First-principles data

1. wurtzite beryllia (P6$_3$mc, no. 186), Cu diffusing interstitially, neutral charge state, unpaired electrons: 1: HSE06 migration energy in the (0 0 1) plane 0.76 eV
2. polar orthorhombic hafnium dioxide, La diffusing interstitially, 3+ charge state: RPA+ on r2SCAN's orbitals (remark: In r2SCAN a form with the displaced host atom further from the guest, or the host further rearranged, lies up to 0.3 eV below the lowest compact form; The r2SCAN search in 96 sites also met a path whose top is at only about 2.9 eV; this method missed its lab check) activation energy for migration along [0 0 1] 3.27 eV
3. zinc-blende boron arsenide, Si diffusing interstitially, neutral charge state: HSE06 (remark: this method missed its lab check) three-dimensional diffusion barrier 1.91 eV
4. hexagonal CaTa$_4$O$_{11}$ (P6$_3$22, no. 182), Ca diffusing interstitially, ion charge: 2, path: the easiest: HSE06 on a learned potential's paths migration barrier 1.66 eV